Simulation summary

- B1 strontium sulfide, (110) surface plane, film thickness 8.6 Å: PBE0@PBE valence band maximum below the vacuum level 5.3 eV
- hexagonal-diamond germanium, (10-10) surface plane, H-terminated 3.5 Å slab: PBEsol valence band maximum below the vacuum level 4.8 eV
- In5GaTe2Se4, two-dimensional (2D) nanosheet: PBEsol (remark: doubtful) valence band maximum below the vacuum level 5.5 eV
- SnSSe in Cm, two-dimensional (2D) nanosheet, 2 layers thick: LDA (remark: doubtful) valence band maximum below the vacuum level 6.2 eV
- cotunnite-type barium iodide, (001) surface plane, film thickness 10.6 Å: PBEsol valence band maximum below the vacuum level 6.6 eV
- SnGeO2, two-dimensional (2D) nanosheet: r²SCAN valence band maximum below the vacuum level 5.7 eV
- sodium carbide (NaC) in I41/acd, (110) surface plane, film thickness 7.1 Å: PBE valence band maximum below the vacuum level 4.9 eV
- Cd2SeTe in P3m1, (11-20) surface plane, film thickness 6.7 Å: PBE0@PBE valence band maximum below the vacuum level 6.5 eV